First-principles data

Crystal & Symmetry & Case & Theory & Remark & Result \\
\hline
In2SeS & R3m & - & DFT-LDA & doubtful: it includes the strain energy of another functional's geometry & formation energy from the elements -0.53 eV per atom \\
PtSi4 & P4/nbm & - & GGA-PBE & - & frequency of the lowest Γ-point optical mode (negative values denote imaginary frequencies) 116.7 cm⁻¹ \\
CuBiSeO & P4/nmm & (100) surface, 4.0 Å thick layer & GGA-PBE & - & surface energy per unit area 0.32 J/m2 \\
WSTe & R3m & free-standing 2D crystal, N = 2 layers & r2SCAN+rVV10 & doubtful & electron affinity χ 5.70 eV \\
Ga2Li3 & R-3m & neutral Ga-on-Li antisite (next to 7 Ga and 7 Li), 35-site supercell, μ_Ga at the Ga-rich limit & GGA-PBEsol & - & defect formation energy 0.08 eV \\
Mo3SSe5 & Cm & - & HSE06@PBE & - & calculated lowest direct band-gap energy E_dir 1.934 eV \\
Sn2GeSe6 & R-3 & sheet, 3 layers & HSE06 hybrid DFT & - & calculated lowest direct band-gap energy E_dir 1.161 eV \\
AlGaB2N4 & Cm & Mg atom occupying a Ga lattice site, 1 out of 4 & PET-OMat-S (machine-learned potential) & - & substitution energy E_sub 0.99 eV \\
1T-PtSe2 & P-3m1 & sheet, 5 layers & r2SCAN meta-GGA & doubtful & mean density of states in a window of roughly ±0.2 eV centred on E_F 0.145 states/eV per atom \\
Rh3Te4 & C2/m & (001) surface, 17.8 Å thick layer & PW91 & - & mean density of states in a window of roughly ±0.2 eV centred on E_F 0.689 states/eV per atom \\
PbCdSeTe & R3m & (11-20) surface, 8.5 Å film & GGA-PBEsol & - & ionisation energy 4.80 eV \\
SnGe5Si2 & P3m1 & - & GFN1-xTB (tight binding) & - & mean density of states in a window of roughly ±0.4 eV centred on E_F 0.103 states/eV per atom \\